First-principles data

formula  symmetry  method  result
NbTaRuC  P-6m2  DFT (PBEsol)  elastic stiffness coefficient c33 494.7 GPa; elastic stiffness coefficient c44 67.94 GPa; ν_VRH 0.336; longitudinal wave speed cL in a polycrystal 5.806 km/s; isotropic aggregate VS 2.888 km/s; Debye temperature from elastic constants 404.9 K
Ti₂TaNb₃ intermetallic  P3m1  DFT (PBEsol)  elastic stiffness coefficient c33 246.9 GPa; elastic stiffness coefficient c44 44.81 GPa; Drude ħω_p (rms average over x, y and z) 4.951 eV; ωp (basal plane) 4.434 eV; c-axis Drude plasma frequency 5.848 eV; direction-averaged ρλ 7.262 10⁻¹⁶ Ω m²
BaCdCu2P2  P-3m1  DFT (PBEsol)  elastic stiffness coefficient c33 101.8 GPa; elastic stiffness coefficient c44 29.94 GPa; ν_VRH 0.324; longitudinal wave speed cL in a polycrystal 4.441 km/s; isotropic aggregate VS 2.267 km/s; Debye temperature from elastic constants 285.1 K
LaPdGe2Si  I4mm  DFT (PBEsol)  elastic stiffness coefficient c33 151.6 GPa; elastic stiffness coefficient c44 57.57 GPa; ν_VRH 0.306; longitudinal wave speed cL in a polycrystal 4.819 km/s; isotropic aggregate VS 2.548 km/s; Debye temperature from elastic constants 317.3 K
Y3Ni2Au  P4/mmm  DFT (PBEsol)  elastic stiffness coefficient c33 149.0 GPa; elastic stiffness coefficient c44 33.45 GPa; ν_VRH 0.335; longitudinal wave speed cL in a polycrystal 4.162 km/s; isotropic aggregate VS 2.076 km/s; Debye temperature from elastic constants 256.1 K
ZrNb₂Al intermetallic  P4/mmm  DFT (PBEsol)  elastic stiffness coefficient c33 233.3 GPa; elastic stiffness coefficient c44 66.27 GPa; Drude ħω_p (rms average over x, y and z) 4.609 eV; ωp (basal plane) 4.655 eV; c-axis Drude plasma frequency 4.517 eV; direction-averaged ρλ 9.709 10⁻¹⁶ Ω m²
Sn₃ZrS₆Se₂  R3̄m  DFT (PBEsol)  elastic stiffness coefficient c33 76.90 GPa; elastic stiffness coefficient c44 21.31 GPa; ν_VRH 0.247; longitudinal wave speed cL in a polycrystal 3.845 km/s; isotropic aggregate VS 2.228 km/s; Debye temperature from elastic constants 255.2 K
Zr₂Zn₂GaSn intermetallic  P6̄m2  DFT (PBEsol)  elastic stiffness coefficient c33 152.8 GPa; elastic stiffness coefficient c44 84.81 GPa; Drude ħω_p (rms average over x, y and z) 3.847 eV; ωp (basal plane) 2.212 eV; c-axis Drude plasma frequency 5.883 eV; direction-averaged ρλ 19.99 10⁻¹⁶ Ω m²